r2SCAN gives KNp2Te6 (space group Immm) (+3% biaxial strain in the (001) plane, other dimensions held) a density of states N(E) averaged over approximately EF ± 0.2 eV of 0.503 states/eV per atom, a spin polarisation in the vicinity of the Fermi level of 99.92 %, a largest local magnetic moment (spin contribution) of 3.614 μB, a ΔE vs. the undeformed cell of 12.63 meV atom⁻¹ and a mean biaxial stress (tension positive) of 1.789 GPa.
mBEEF gives ScCd2Zn (space group Fm-3m) a density of states N(E) averaged over approximately EF ± 0.2 eV of 0.337 states/eV per atom and an avg. Fermi velocity vF of 7.652 10⁵ m/s.
r2SCAN predicts that Ni5CuGa4 (space group P4/mmm) has a density of states N(E) averaged over approximately EF ± 0.2 eV of 0.451 states/eV per atom.
r2SCAN+SOC predicts that Ti4MoGeSi2 (space group Imm2) (biaxially strained by +2.4% in the (001) plane) has a density of states N(E) averaged over approximately EF ± 0.2 eV of 0.578 states/eV per atom.
r2SCAN+rVV10 predicts that HfSTe (space group R-3m) (at 6 GPa) has a density of states N(E) averaged over approximately EF ± 0.2 eV of 0.216 states/eV per atom.
r2SCAN gives CaCu2Al (space group R-3m) a density of states N(E) averaged over approximately EF ± 0.2 eV of 0.409 states/eV per atom, an avg. Fermi velocity vF of 7.754 10⁵ m/s, a G_VRH of 34.52 GPa, a Hill-averaged Young's modulus of 87.32 GPa, a single-crystal elastic constant C11 of 165.6 GPa and a single-crystal elastic constant C12 of 51.00 GPa.
LDA predicts that CaRu2BPb2 (space group P4/mmm) has a density of states N(E) averaged over approximately EF ± 0.2 eV of 0.365 states/eV per atom.
r2SCAN gives Zr2WRu3Si3 (space group Amm2) (biaxially strained by +1.5% in the (001) plane) a density of states N(E) averaged over approximately EF ± 0.2 eV of 0.574 states/eV per atom, a ΔE vs. the undeformed cell of 7.452 meV atom⁻¹ and a mean biaxial stress (tension positive) of 5.039 GPa.
r2SCAN predicts that Ti2Co3Ir (space group R-3m) (strained +3.38% in shear between [11-20] and [0001]) has a density of states N(E) averaged over approximately EF ± 0.2 eV of 1.330 states/eV per atom, a ΔE vs. the undeformed cell of 5.340 meV atom⁻¹ and a stress in shear of 3.916 GPa.
PBEsol predicts that Ti4Mn3Rh (space group P4/mmm) (-1.5% uniaxial strain along [110]) has a density of states N(E) averaged over approximately EF ± 0.2 eV of 0.822 states/eV per atom, a ΔE vs. the undeformed cell of 1.770 meV atom⁻¹ and a stress along the uniaxial loading direction (positive for tension) of -2.813 GPa.
PBEsol predicts that TiMoCo4Ag2 (space group P-4m2) has a density of states N(E) averaged over approximately EF ± 0.2 eV of 0.559 states/eV per atom.
r2SCAN gives ZnAl2B6 (space group P6/mmm) a density of states N(E) averaged over approximately EF ± 0.2 eV of 0.091 states/eV per atom.